| crystal | system | theory | remark | Bader charge of Hf (ground state) [e] | Bader charge of Hf (with the core hole, counting its charge) [e] |
|---|---|---|---|---|---|
| hydroxylated monoclinic HfO2(-111), with 2.3 terminal OH, 2.3 bridging OH and 2.3 H2O per nm² | surface Hf atom (bonded to 6 O; 2.3 Å below the adsorbate-free surface's top heavy atom) beside intact adsorbed Hf(NMe2)4, coverage 0.76 per nm² | r2SCAN on r2SCAN+rVV10 geometries | at best metastable, as a reacted form is lower; a bond of the surface opens | 2.62 | 2.74 |